First-principles data

[r2SCAN] LuSF (space group R-3m): n(Lu 5d) per atom summed over filled states = 1.5, occupied Lu 5d band center relative to the valence band maximum = -4.08 eV, n(Lu 4f) per atom summed over filled states = 14, occupied Lu 4f band center relative to the valence band maximum = -3.74 eV, n(S 3p) per atom summed over filled states = 4.8, occupied S 3p band center relative to the valence band maximum = -1.87 eV